Ca4LaB3O10 in No. 8 was studied in PBEsol (remark: without LO-TO splitting), where its highest phonon wavenumber at q = 0 (without LO–TO splitting) equals 1325 cm-1.
ZrSnSe2Te2 in No. 156 was studied in r2SCAN+rVV10 (remark: without LO-TO splitting), where its highest phonon wavenumber at q = 0 (without LO–TO splitting) equals 232 cm-1.
magnesium thioaluminate in No. 111 was studied in PBEsol (remark: without LO-TO splitting), where its highest phonon wavenumber at q = 0 (without LO–TO splitting) equals 485 cm-1.
Li2ScBS4 in I-4 (on the lattice of Li2AlBS4) was studied in r2SCAN (remark: without LO-TO splitting), where its highest phonon wavenumber at q = 0 (without LO–TO splitting) equals 631 cm-1.